Calculated properties

* TaHfSi [I4/mmm]: DFT (r2SCAN) K0 173 GPa
* Bi2Se2S [Pnma]: r2SCAN+rVV10 V/N 27.0 Å³ per atom
* Fe5Ge [P-3m1]: r2SCAN+rVV10 formation energy from the elements -0.07 eV per atom
* Mn2La3Sb3O14 [R-3m]: r2SCAN+U ρ_calc 6.29 g/cc, formation energy with respect to competing phases -37 meV per atom